First-principles data

Q: What does PET-OMAD-S (machine-learned potential) give for AgAu₅In in Cm, no. 8?
A: The S-wave velocity of the polycrystalline material is 1.191 km s⁻¹ and the elastic-constant Debye temperature TD is 155.2 K.

Q: What does DFT-PBEsol give for Sr₂FeAuP₂ in P6̄m2, no. 187 (remark: not the ground state)?
A: The S-wave velocity of the polycrystalline material is 2.382 km s⁻¹ and the elastic-constant Debye temperature TD is 284.4 K.

Task: estimate the DFT-PBEsol result for BaMgZnSe₃ in Cmcm, no. 63.
Answer: S-wave velocity of the polycrystalline material 2.025 km s⁻¹ and elastic-constant Debye temperature TD 232.0 K

Q: What does MACE-MPA-0 (machine-learned potential) give for Mg₂ZrS₂O₂ in Cm, no. 8?
A: The S-wave velocity of the polycrystalline material is 3.047 km s⁻¹ and the elastic-constant Debye temperature TD is 386.7 K.

Q: What does PET-OMAD-S (machine-learned potential) give for ordered GaP₀.₈Sb₀.₂ in Cm, no. 8?
A: The S-wave velocity of the polycrystalline material is 2.930 km s⁻¹ and the elastic-constant Debye temperature TD is 348.9 K.

Task: estimate the DFT-PBEsol result for Gd₂Ni₂GeSi in P6̄m2, no. 187.
Answer: S-wave velocity of the polycrystalline material 1.809 km s⁻¹ and elastic-constant Debye temperature TD 231.0 K

Q: What does DFT-PBEsol give for Ag2In2Te3Se in C2?
A: The S-wave velocity of the polycrystalline material is 1.551 km s⁻¹ and the elastic-constant Debye temperature TD is 164.6 K.

Q: What does DFT-PBEsol give for LuMoN₃ in Cmcm, no. 63?
A: The S-wave velocity of the polycrystalline material is 3.030 km s⁻¹ and the elastic-constant Debye temperature TD is 431.7 K.